DFT results

| Compound | System | Functional | Remark | Change in the top electron barrier on going from the stoichiometric to the off-stoichiometric interface [eV] |
|---|---|---|---|---|
| orthorhombic (Pca2_1) HfO2(001) ferroelectric capacitor with W(110) electrodes at zero bias | 8 cation planes thick, bcc W strained to fit the film, abrupt single-domain model, polarization counted from cubic fluorite, with 1/2 O added and 1/2 H added for each outermost cation at its top interface, polarized toward the top interface | LDA on r²SCAN+rVV10 geometries | not checked against measurements | -0.23 |
| zero-bias junction of FE ZrO2(001) (Pca2_1) with Ti-terminated TiN(111) on both sides | 8 cation planes thick, rock-salt TiN strained to fit the film, abrupt single-domain model, polarization counted from cubic fluorite, with 1/2 O added and 1/2 H added for each outermost cation at its top interface, polarized toward the top interface | RPBE on r²SCAN+rVV10 geometries | not checked against measurements; a band edge is near the Fermi level in r2SCAN+rVV10, so carriers may spill into the film in the reference capacitor; electrons in the film probably pin an interface's barrier in the reference capacitor | 0.38 |
| orthorhombic (Pca2_1) ZrO2(001) ferroelectric capacitor with Mo(110) electrodes at zero bias | 8 cation planes thick, bcc Mo strained to fit the film, abrupt single-domain model, polarization counted from cubic fluorite, with 1/2 O removed for each outermost cation at its top interface, polarized toward the top interface | PBEsol on r²SCAN+rVV10 geometries | not checked against measurements | -0.31 |
| a shorted capacitor of wurtzite Al0.67Sc0.33N (0001) between Ti-ended TiN(111) electrodes | 8 cation planes thick, ordered alloy with zigzag chains of the rarer cation, rock-salt TiN strained to fit the film, single domain, with Ga in place of all the outermost cations at its top interface, polarized away from the top interface | PBEsol on r²SCAN+rVV10 geometries | not checked against measurements; the electrode is strained by up to 5.6%; an interface reacted; carriers spilled into the film in r2SCAN+rVV10, so barriers and fields reflect a pinned band edge, not the interface | -1.31 |
| orthorhombic (Pca2_1) ZrO2(111) ferroelectric capacitor with Ru(0001) electrodes at zero bias | 6 cation planes thick, hcp Ru strained to fit the film, abrupt single-domain model, polarization counted from cubic fluorite, with 1 O added for each outermost cation at its top interface, polarized toward the top interface | PBEsol on r²SCAN+rVV10 geometries | not checked against measurements | 0.24 |
| zero-bias junction of FE Hf0.5Zr0.5O2(001) (Pca2_1) with N-terminated TiN(111) on both sides | 8 cation planes thick, ordered alloy, rock-salt TiN strained to fit the film, abrupt single-domain model, polarization counted from cubic fluorite, with 1 O removed for each outermost cation at its top interface, polarized away from the top interface | RPBE on r²SCAN+rVV10 geometries | not checked against measurements; an electrode reconstructed in the reference capacitor | -0.40 |
| wurtzite Al0.67Sc0.33N(0001) capacitor with Ru(0001) electrodes under short-circuit boundary conditions | 8 cation planes thick, ordered alloy with zigzag chains of the rarer cation, hcp Ru strained to fit the film, abrupt single-domain model, with 2/3 N added for each outermost cation at its top interface, polarized toward the top interface | RPBE on r²SCAN+rVV10 geometries | not checked against measurements | 0.33 |
| MFM capacitor at 0 V (ferroelectric: Pca21 Hf0.5Zr0.5O2 (111), both electrodes: Rh (111)) | 6 cation planes thick, ordered alloy, fcc Rh strained to fit the film, abrupt single-domain model, polarization counted from cubic fluorite, with 1 O added for each outermost cation at its top interface, polarized toward the top interface | r²SCAN+rVV10 | not checked against measurements | 0.80 |
| zero-bias junction of FE Hf0.5Zr0.5O2(001) (Pca2_1) with O-terminated RuO2(100) on both sides | 8 cation planes thick, ordered alloy, rutile RuO2 strained to fit the film, abrupt single-domain model, polarization counted from cubic fluorite, with 1/2 O removed and 1/2 N added for each outermost cation at its top interface, polarized away from the top interface | PBEsol on r²SCAN+rVV10 geometries | not checked against measurements; an electrode reconstructed; sensitive to spin; sensitive to spin in the reference capacitor; the reference film became distorted at an interface | -0.72 |
| orthorhombic (Pca2_1) Hf0.5Zr0.5O2(111) ferroelectric capacitor with Ru(0001) electrodes at zero bias | 6 cation planes thick, ordered alloy, hcp Ru strained to fit the film, abrupt single-domain model, polarization counted from cubic fluorite, with Zn in place of all the outermost cations and 1 O removed for each outermost cation at its top interface, polarized toward the top interface | r²SCAN+rVV10 | not checked against measurements | 0.58 |